Calculations on AlMe2Cl adsorbed on fluorinated bixbyite In2O3(111), with 3.4 bridging F per nm² (coverage 0.56 per nm², intact) with r2SCAN+rVV10 (remark: not checked against measurements; at best metastable, as a reacted form is lower in r2SCAN+rVV10) yield an adsorption energy (against half a free [AlMe2Cl]2 molecule) of -1.73 eV.

With rev-vdW-DF2, we obtain for SiF₃_ads → SiF₂_ads + F_ads on silicon-terminated NiSi₂(111) (remark: not checked against measurements) a reaction energy (each species adsorbed separately) of 0.36 eV.

Calculations on the sublimation 1/2 Ga2(C5H9O2)2(Et)4(s) → GaC9H19O2(g) (C5H9O2 has SMILES [O-]CC1CCCO1) (molecular crystal, space group P21/c, 4 formula units per primitive cell, hypothetical packing copied from the Al analogue) with PBE0-D4//rev-vdW-DF2 (remark: the same calculation in rev-vdW-DF2 missed its lab check on differences between like compounds) yield a static sublimation energy (no vibrations) of 127.7 kJ/mol and a sublimation enthalpy at 298 K (estimated as the static energy minus 2RT) of 122.7 kJ/mol.

With r2SCAN on r2SCAN+rVV10 geometries, we obtain for a C atom (bonded to 2 O and C) of intact adsorbed acetic acid on bare a-InGaZnO₄ (coverage 0.86 per nm²) (remark: one small patch, and a learned potential made the glass; at best metastable, as a reacted form is lower) a Bader charge of C (ground state) of 1.63 e.

Calculations on a single layer of NbOI₂-type NbOCl₂ (at +4% strain along the metal-oxygen chain axis with the other axis held, in a form with the cell's two metals shifted opposite ways, on the polar form's lattice) with r2SCAN (remark: not checked against measurements) yield an energy relative to the polar form of 26.60 meV per 8-atom cell.

Calculations on the electron-induced dipolar dissociation of gaseous SiHFCl into Cl⁻ and SiHF⁺ with ωB97M-V//ωB97X-D3(BJ) (remark: not checked against measurements) yield a thermochemical threshold energy at 0 K of 9.13 eV.

Calculations on CuBe₂ (Fd-3m) with RPBE yield a lattice constant a of 6.0561 Å. In experiments on CuBe2 (Fd-3m), a = 5.95 Å (Cu2Mg type (C15)).

Calculations on the gas-phase reaction MoH2Cp2 + Si(OH)(NH2)3 → MoH2(OSi(NH2)3)Cp + CpH (second reactant: a molecular model of a silanol on nitride; surface modeled: silicon nitride) with ωB97M-V//ωB97X-D3(BJ) (remark: not checked against measurements) yield an activation enthalpy at 298 K (from separated reactants, singlet path) of 165.8 kJ/mol.

With RPBE ΔSCF on r2SCAN+rVV10 geometries, we obtain for a C atom (bonded to 2 H, C and Sn; one of 4 alike) of gaseous tetraethyltin (SnEt4) (isolated molecule) a core-level C 1s binding energy (from the vacuum level, calibrated to one measured line) of 289.41 eV and a core-level C 1s binding-energy shift (relative to C bonded to 4 H in gaseous CH4) of -1.43 eV.

Calculations on MoCl5 adsorbed on a full inhibitor layer of acetic acid (bound by AcOH → C2H3O2* + ½ H2; 5.6 per nm²), less one molecule per cell, on bare TiN(100) surface (1.78 nm² cell) with r2SCAN+rVV10 (remark: not checked against measurements) yield a molecular adsorption energy (negative if bound) of -3.75 eV.

With transition-state theory on RPBE with r2SCAN+rVV10's prefactor, we obtain for an individual Al ad-atom on Al(111) whose topmost layer has one in four atoms replaced by In (remark: not checked against measurements; the added element's arrangement is assumed; the prefactor is assumed, and may be tenfold off) a rate per path of exchange with a surface atom (25 °C) of 2800 s⁻¹, a rate per path of exchange with a surface atom (100 °C) of 170000 s⁻¹, a rate per path of exchange with a surface atom (250 °C) of 1.9e+07 s⁻¹ and a rate per path of exchange with a surface atom (400 °C) of 2.6e+08 s⁻¹.

Calculations on TiAl3-type TaPd₃ with HSE06 (remark: not checked against measurements) yield a Fermi surface area summed over both spins of 20.3 Å⁻², a mean Fermi velocity of 7.44 ×10⁵ m/s and a density of states at the Fermi level of 0.279 states/(eV atom).